| Formula | Space group | System | Theory | Remark | Isotropic hyperfine coupling constant of ¹⁸¹Ta [MHz] |
|---|---|---|---|---|---|
| monoclinic HfO<sub>2</sub> | P2<sub>1</sub>/c, #14 | pair made of In on the Hf site and Ta on the Hf site (In<sub>Hf</sub>–Ta<sub>Hf</sub>), charge +1, spin 1/2, about C1 symmetry, nucleus: Ta with 7 O at 1.93 to 2.25 Å, part of the defect, 3.71 Å from the atom with the most spin | HSE06 | transition-metal guests' couplings missed their lab check; the PAW potential made test molecules' isotropic parts too large; the isotropic part lacks core polarization; in a test radical the isotropic part was over 25% off the all-electron value | -2.25 |
| alpha-Al2O3 | R-3c | Ta on Al's site, charge -3, spin 1/2, about C1 symmetry, nucleus: Ta with 6 O at 2.10 to 2.24 Å, part of the defect and with the most spin | HSE06 | transition-metal guests' couplings missed their lab check; this charge is never the stable one; much of the isotropic part may be the PAW potential's error; the PAW potential made test molecules' isotropic parts too large; the orbital term is left out, and may be large; the isotropic part lacks core polarization; in a test radical the isotropic part was over 25% off the all-electron value | -185 |
| hafnium zirconium oxide (HfZrO<sub>4</sub>) | Pc, #7 | pair made of La on the Hf site and Ta on the Hf site (La<sub>Hf</sub>–Ta<sub>Hf</sub>), polar orthorhombic phase, Hf and Zr in alternate (001) planes, charge -1, spin 1/2, about C1 symmetry, nucleus: Ta with 7 O at 1.97 to 2.32 Å, part of the defect and with the most spin | PBEsol on HSE06 geometries | transition-metal guests' couplings missed their lab check; much of the isotropic part may be the PAW potential's error; the PAW potential made test molecules' isotropic parts too large; the orbital term is left out, and may be large; the isotropic part lacks core polarization | -227 |
| 2H-AlN | - | Ta on the Al site (Ta<sub>Al</sub>), charge 0, spin 1, about C3v symmetry, nucleus: Ta with 5 N at 2.04 to 2.65 Å, part of the defect and with the most spin | DD-PBE0 on HSE06 geometries | transition-metal guests' couplings missed their lab check; much of the isotropic part may be the PAW potential's error; the PAW potential made test molecules' isotropic parts too large; the orbital term is left out, and may be large; the isotropic part lacks core polarization | -393 |